Calculated properties

zinc-blende GaP (F-43m), Ga-site Ru (RuGa), most stable geometry for each charge state; DFT-HSE06 (remark: the spin is unsure; not checked against measurements); lowest diagonal component of the elastic dipole tensor in its principal axes, for charge state -1 and a Fermi level at the valence band edge (positive if it swells the crystal) -6.4 eV; elastic dipole P_mid (intermediate eigenvalue, positive for outward expansion of the crystal), charge -1, E_F = VBM 0.2 eV; P_max(q = -1, E_F = E_VBM), largest eigenvalue of the elastic dipole tensor (positive = expansion) 0.2 eV
α-quartz SiO2(0001) with 9.7 geminal silanols per nm², after 6.3 exchanges per nm² of OH for F, one impact of a neutral 25 eV Ar atom, incident along the normal, aimed at a point 0.1 Å from the highest Si atom, on a line that passes 1.10 Å from F 0.1 Å above the top and 1.50 Å from O 0.4 Å below the top, slab at 0 K, depths below the host's highest atom, negative above it; r2SCAN molecular dynamics (remark: the total energy wasn't well conserved; one trajectory, not a mean); slab KE at t = 81.1 fs 9.36 eV; slab KE at t = 108.1 fs 9.90 eV; slab KE at t = 135 fs 10.53 eV; slab KE at t = 160.3 fs 9.67 eV; slab KE at t = 186.3 fs 8.81 eV; slab KE at t = 226.7 fs 8.76 eV